DFT results

PBE gives hexagonal MgCsCl$_3$ (P6$_3$/mmc, hexagonal) (under uniaxial strain of +1.5% in the [0001] direction, other dimensions fixed) a nearest-neighbor distance averaged over all atoms of 2.767 Å, a min. Cl–1NN distance of 2.527 Å and a distance from chlorine to the furthest atom in its first coordination sphere of 2.527 Å. GFN1-xTB (tight binding) gives Al2PAs (R3m) a V/N of 21 Å³ per atom. PBE+D3(BJ) gives Pt$_3$S$_2$Se$_4$ (C2/m, monoclinic) (-1.6% (001) biaxial strain) (remark: without LO-TO splitting) a highest phonon wavenumber at q = 0 (without LO–TO splitting) of 320 cm-1. PBEsol predicts that Ta (Im-3m) (at 4 GPa) has a lattice parameter along the a axis of 3.262 Å, a crystallographic density D$_x$ of 17.31 g cm⁻³, a nearest-neighbor distance averaged over all atoms of 2.825 Å, a min. Ta–1NN distance of 2.825 Å, a distance from tantalum to the furthest atom in its first coordination sphere of 2.825 Å and a volume change of -1.870 %. In the lab, Ta (bcc, Im-3m) at ambient pressure shows a = 3.296 Å and a density of 16.68 g/cm³.